Calculated properties

Q: What does HSEsol give for substitutional P on the O site (site 1 of 3) in a sheet of molybdenum(VI) oxide (8.33% P)?
A: The calculated widest gap near the Fermi level is 1.745 eV, the calculated gap between filled and empty levels is 1.745 eV, the net spin moment of the cell is 1 μB and the largest spin moment on one atom is 0.419 μB.